Simulation summary

Formula	Symmetry	Case	Functional	Remark	Ionisation energy [eV]
monoclinic F1 Lu1 O3 Se1(010) surface	#11	slab thickness = 3.4 Å	r²SCAN+D4	-	6.64
orthorhombic Al2 Ge1 O5(001) surface	#63	slab thickness = 14.2 Å	GGA-PBEsol	-	8.02
orthorhombic I1 O2 Ta1	#63	free-standing 2D crystal, 2L	DFT-LDA	-	5.70
monoclinic In2 P1 Sb1(010) surface	#8	slab thickness = 10.9 Å	GGA-PBEsol	-	4.84
Zn5Se2Te3	Imm2	(100) surface, 6.3 Å film	DFT-LDA	-	5.58
VPt3S3Se5	Cm	sheet, 2 layers	HSE06+D3(BJ)	doubtful: this k-mesh is coarse for a metal	5.71
rhombohedral La1 Se1 Te1 Tl1(11-20) surface	#160	slab thickness = 6.7 Å	HSE12s+SOC	-	4.51
monoclinic YSc4AlN6 (yttrium scandium aluminum nitride)	#12	(100) face, slab thickness = 9.5 Å	GGA-PBEsol	-	3.20
YLF (LiYF4)	-	(001) face, slab thickness = 5.3 Å	MGGAC	-	9.46
monoclinic Ag1 Br2 I1(100) surface	#12	slab thickness = 7.4 Å	GGA-PBEsol	-	5.51
cubic Na2LiRhH6 (sodium lithium rhodium hydride)	#225	(110) face, slab thickness = 5.1 Å	DFT-LDA	-	5.27
monoclinic Ga2 In3 P3 Sb2(010) surface	#8	slab thickness = 8.4 Å	GGA-PBEsol	-	4.99